| Crystal | Case | Theory | Remark | Segregation energy from the fifth atomic layer to the top atomic layer (negative if favourable) [eV] | Segregation energy from the fifth atomic layer to the second atomic layer (negative if favourable) [eV] | Segregation energy from the fifth atomic layer to the third atomic layer (negative if favourable) [eV] | Segregation energy from the fifth atomic layer to the fourth atomic layer (negative if favourable) [eV] | Segregation energy from the fifth atomic layer to the top atomic layer, with that site's H gone to the gas as ½ H2 (negative if favourable) [eV] |
|---|---|---|---|---|---|---|---|---|
| 4H-SiC(11-20):H surface | neutral As atom on Si's site, 1.07 nm² cell | HSE06-D3(BJ)//r2SCAN+rVV10 | r2SCAN+rVV10 missed its lab check; its electronic state is in doubt | -0.84 | 0.11 | 0.05 | 0.00 | -2.55 |